Calculated properties

crystal, space group, case, method, remark, result
reaction AlCpCl2* → AlCpCl* + Cl* on Al-terminated Ni2Al3(10-11), -, -, r2SCAN+rVV10//rev-vdW-DF2, this method puts whole depositions too far uphill, "surface reaction energy ΔE, each adsorbate in its own cell -0.13 eV"
hexagonal La2O3, P-3m1, "Hf on La's site next to interstitial O, charge 0, spin 1/2, about Cs symmetry, nucleus: La with 7 O at 2.37 to 2.72 Å, 2.42 Å from the atom with the most spin", DFT-HSE06, this charge is never the stable one; the isotropic part lacks core polarization, lanthanum-139 principal hyperfine constant closest to zero 41.2 MHz; principal ¹³⁹La hyperfine coupling of second-largest magnitude 41.4 MHz; ¹³⁹La A-tensor principal component (largest in magnitude) 105 MHz
CdF2(111), -, "top Cd atom (originally bonded to 7 F) carrying 1 NMe2 (the surface has 1 F fewer), 1.50 nm² cell", r2SCAN+rVV10, a state may be metastable, Bader atomic charge of Cd 1.41 e; total net charge on the ligands (Bader) -0.44 e; displacement of the Cd atom away from the surface 0.13 Å; minimum Cd-surface bond length 2.32 Å; number of bonds still linking the Cd atom to the surface 6
amorphous In-Zn oxide (In:Zn = 2:1), -, O vacancy holding one H (charge +1), DFT-r2SCAN, not checked against measurements; a learned potential made the glass; with the core hole its sign may differ; some sites aren't minima in HSE06; some sites include a lasting rearrangement of the glass, "1σ scatter in the initial-state O 1s XPS binding-energy shift among 24 sites, each averaged over the O within 4 Å of the defect, relative to the same atoms without it 0.10 eV"
single tin atom substituted into the ruthenium lattice 2.3 Å beneath the (10-11) face, -, -, rev-vdW-DF2, -, height of the tin atom over the uppermost atoms of the pristine surface -2.27 Å; Sn off-centering distance 0.00 Å; closest tin–ruthenium contact distance 2.71 Å; AIM atomic charge q_Sn 0.69 e; maximum atomic displacement d_max in the host 0.17 Å
Ga1 P1, -, "substitutional copper impurity at the gallium site (Cu_Ga), charge 0, spin 1, about C3v symmetry, nucleus: P with 4 Ga at 2.36 to 2.37 Å, 5.98 Å from the atom with the most spin, mean of 3 alike", DFT-HSE06, sensitive to the k-mesh; the isotropic part lacks core polarization, "isotropic hfcc a(³¹P) 6.23 MHz; anisotropic part of the ³¹P hyperfine tensor, (A∥ − a_iso)/2 4.35 MHz"
"freestanding Hf0.5Zr0.5O2 membrane with (100) faces and 8 cation layers, derived from the tetragonal P42/nmc polymorph", -, "cations ordered in alternating Hf and Zr planes, 1 HCl added to each face of the 37 Å² surface cell, Miller indices for a 3.6 × 3.6 × 5.2 Å cell", PBEsol on r2SCAN+rVV10 geometries, not checked against measurements, "surface formation energy (mean of both faces, relative to the crystal and free HCl at 0 K) 0.47 J/m2; relative energy (references: bulk monoclinic P21/c and free HCl, 0 K) 244.3 meV per cation; bulk energy of the parent phase with respect to monoclinic P21/c bulk 106.7 meV per cation"
zinc-blende GaAs, F-43m, "Zr on Ga's site, net spin 0 μB at charge +1 and 1 μB at charge 0", DFT-HSE06, such energies were too low in their lab check, vertical emission energy for radiative capture of an electron by the defect in charge state +1 0.23 eV; vertical electron photoionization energy of the defect in charge state 0 0.41 eV; vertical emission energy for radiative hole capture at charge state 0 0.94 eV; E_abs for hole photoemission to the valence band from q = +1 (vertical) 1.12 eV
"ZrO2(-111) (monoclinic, fluorinated, 18.0 F/nm²)", -, "recoil ejection of ZrF from the surface, outward normal kick, whole ZrF moiety, anchored by 3 Zr-O and 4 Zr-F bonds, Zr 1.80 Å below the highest atom, 1.33 nm² cell, 0 K", RPBE on r2SCAN geometries, not checked against measurements, neutral ZrF removal energy at frozen geometry 17.54 eV
Cl-modified monolayer MoS2 (2.9 Cl/nm²), -, "recoil ejection of MoCl3 from the surface, COM kick to MoCl3 along the outward normal, 2 Mo-S bonds to slab, group's Mo at depth 2.06 Å from topmost atom, A_cell = 1.40 nm², T = 0 K", DFT-r2SCAN, -, mean molybdenum-sulfur bond length to the surface before the kick 2.40 Å; mean Mo–Cl bond distance within the group prior to the kick 2.28 Å; net Bader (AIM) charge on the group in the pre-recoil state 0.32 e; initial Bader charge of the Mo recoil atom 1.59 e; mean partial charge from Bader analysis on the sulfur attached to it before momentum transfer -0.44 e
α-cristobalite SiO2(101) with 4.9 single silanols per nm², -, "reaction Ta-O-H* + SiH3(NiPr2) → Ta-O-SiH3* + HNiPr2 (next cycle's ligand exchange; following O-H* + TaCl5 → O-TaCl4* + HCl and then O-TaCl4* + H2O → O-TaCl3(OH)* + HCl and then O-TaCl3(OH)* + H2O → O-TaCl2(OH)2* + HCl and then O-TaCl2(OH)2* + H2O → O-TaCl(OH)3* + HCl and then O-TaCl(OH)3* + H2O → O-Ta(OH)4* + HCl; the grafted Ta is bonded to one O and one OH of the surface), 1.63 nm² cell", r2SCAN+rVV10, the saddle covers only a later part of the step, saddle-point distance R(H···N) of the bond formed in the reaction 1.03 Å; saddle-point distance R(Si···O) of the bond formed in the reaction 2.40 Å; TS bond length of the scissile O-H bond 1.86 Å; TS bond length of the scissile Si-N bond 1.86 Å
OH-covered wurtzite ZnO(0001) with 5.6 bridging OH groups per nm², -, "reaction O-ZnMe* + H2O → O-Zn(OH)* + CH4 (co-reactant's ligand exchange; following O-H* + ZnMe2 → O-ZnMe* + CH4; the grafted Zn is bonded to one O and one OH of the surface), A = 1.08 nm² per surface cell", transition-state theory on rev-vdW-DF2//r2SCAN+rVV10, r2SCAN+rVV10 missed its lab check on barriers; a lower path may exist; the barrier may be largely the molecule's release from another site; the polar slab has an unscreened field, "log10[k(400 °C)/s⁻¹], starting from the adsorbed state 3.6"
decomposition of surface-bound CH3CH(CH3)OH to surface-bound CH3CH(CH2)OH and H on Ir(111) with 7.8 coadsorbed CO per nm², -, in-plane cell area 1.03 nm², rev-vdW-DF2, "this method missed its lab check on clean surfaces' barriers; the layer rearranges into a higher form than its reference, and a lower one may exist", "activation barrier relative to the adsorbed reactant 1.03 eV; E_a,app (from the gas-phase reactant) 0.52 eV; TS energy shift, covered minus clean surface, gas-referenced 0.72 eV"
interstitially incorporated C close to where the SiO2 film meets the 4H-SiC(11-20) substrate, -, "depth 0.7 Å in 4H-SiC (interface 2), coordination 1C+3Si for q = +2, 1C+3Si for q = -2", TASK, one site in one model; a metastable level in HSE06; includes a wider rearrangement of the stack; the defect moves or rebonds away from this site; not converged with the cell's size; the same calculation in HSE06 missed its lab check, 0/-1 trap level above the valence band edge of 4H-SiC 2.44 eV; -1/-2 trap level above the valence band edge of 4H-SiC 1.66 eV
non-crystalline InGaZnO4 carrying 6.9 OH per nm² of surface, -, "C atom (in C5H14NOSn; bonded to 3 H and C; one of 2 alike) of the adsorbed product of the step O-Sn(iPr)(NMe2)2* + H2O → O-Sn(iPr)(NMe2)(OH)* + HNMe2 (earlier: Sn(iPr)(NMe2)3 binds at O-H and loses NMe2 as HNMe2), coverage 0.86 × 10¹⁴ cm⁻²", r2SCAN ΔSCF on r2SCAN+rVV10 geometries, "its lab check passed, but had no case like this; one small patch, and a learned potential made the glass; the surface is metastable, as it has a lower form; the product may have lower forms", "C 1s BE (vs. E_vac of the adsorbate-free surface, one-point calibration to experiment) 289.93 eV"
gaseous Hf(NH3), -, name: amminehafnium, binary-encounter-Bethe (BEB) theory on G0W0 levels//ωB97X-D3(BJ), not checked against measurements, σ_max (total electron-impact ionization) 13.4 Å²; energy of the electron-impact ionisation cross-section maximum 44 eV
fcc Cu Σ5(210)[001] STGB (W on a host site at the boundary), -, "0.14 nm² of boundary per W atom, tensile test along the boundary normal at T = 0 K, in-plane lattice constants held fixed, 30-site bicrystal, shortest in-plane dimension 3.6 Å, boundary separation 12 Å", DFT-r2SCAN, not checked against measurements; usually a few % past an instability, theoretical strength σ_th (maximum normal stress in tension) 22.1 GPa
reaction 3 Ni(tmeda)Cl2(g) + 1/2 [AlCl3]2(g) + 9/2 H2(g) → Ni3Al(s) + 3 tmeda(g) + 9 HCl(g), -, tmeda: tetramethylethylenediamine, r2SCAN+rVV10//rev-vdW-DF2, "this method missed its lab check, putting depositions too far uphill", ΔE_rxn (electronic) 6.40 eV; reaction Gibbs energy at 200 °C with all gaseous species at partial pressures of 1 bar 2.70 eV; reaction Gibbs energy at 300 °C with all gaseous species at partial pressures of 1 bar 2.00 eV; reaction Gibbs energy at 400 °C with all gaseous species at partial pressures of 1 bar 1.30 eV
zinc-blende Al0.67Sc0.33N co-doped with 4.17% Hf on the cation sublattice and 4.17% C on the anion sublattice, -, "zero stress, one Al30Sc16Hf2C2N46 special quasirandom structure (SQS)", DFT-PBEsol, not checked against measurements, a lattice parameter 4.564 Å
elementary step AlH(CH3)2* → Al(CH3)2* + H* on the Al/Ni-terminated NiAl(110) surface precovered by 3.0 Me-amd nm⁻², -, "1.64 nm² cell, Me-amd: N,N'-dimethylacetamidinate", RPBE//rev-vdW-DF2, the top lies below the separated reactants or products, "activation barrier for the back reaction starting from separately adsorbed products 0.79 eV; E_a,app (from the gas-phase reactant) 1.46 eV"
reaction [Pt(C2H3O2)(H2O)3]⁺ + C2H3O2⁻ ⇌ [Pt(C2H3O2)2(H2O)2] + H2O in water, -, "ligand, in any protonation state: acetate", ωB97M-V/SMD//B3LYP-D4 with no outer waters, this method missed its lab check; the method's mean absolute error on like measurements is 9.3 log units, "base-10 logarithm of the binding constant K at 25 °C 11.7; standard free energy of reaction (ΔG°_r, 25 °C) -66.7 kJ/mol"
Si2 Zr1, Cmcm, "C49 structure with c < a < b, stretched along [001], all other stresses fully relaxed", DFT-r2SCAN, -, minimum eigenvalue of the acoustic tensor at 5% tensile strain 68.0 GPa; minimum eigenvalue of the acoustic tensor at 7.5% tensile strain 48.9 GPa
MoO2Cl2 on AlN(0001) carrying F at a 3:4 ratio to the top Al atoms, -, "coverage 1.00 × 10¹⁴ cm⁻², molecular state", r2SCAN+rVV10, not checked against measurements; the slab has an unscreened polarization field; a bond of the surface opens, E_ad (negative values indicate attraction to the surface) -3.13 eV
zinc-blende SiGe, F-43m, "Ag on Si's site, an ordered alloy, charge -2, spin 1/2, about C1 symmetry, nucleus: Si with 4 Ge at 2.40 Å, 6.04 Å from the atom with the most spin", DFT-HSE06, -, Voronoi atomic spin population ρ 0.017 electrons; s contribution to the site's PAW-sphere spin magnetisation 0.002 electrons; site-projected net spin of p character (PAW sphere) 0.007 electrons